We ran r2SCAN+rVV10 on silver(110)/monolayer tin selenide and found that its unrelaxed separation energy per unit area is 0.972 J m⁻², its interface distance d is 2.294 angstrom, its WF of the contact is 4.217 eV and its shift of the vacuum level caused by the 2D overlayer is -0.228 eV.